Within PBEsol with a finer k-mesh on r2SCAN+rVV10 geometries, a polar Pca2_1 Hf<sub>0.5</sub>Zr<sub>0.5</sub>O<sub>2</sub>(001) slab between two TiC(110) electrodes held at the same potential (8 cation planes thick, ordered alloy, rock-salt TiC strained to fit the film, single domain, polarization counted from cubic fluorite) (remark: the same calculation in HSE06 missed its lab check; an electrode reconstructed; an interface reacted) is found to have a φ<sub>Bn</sub> at the interface where P points from the electrode into the film of 1.59 eV, an electron injection barrier at the electrode to which the polarization points of 1.08 eV, a hole barrier height for polarization directed away from the interface of 2.45 eV and a p-type Schottky barrier with polarisation pointing towards the interface of 2.96 eV.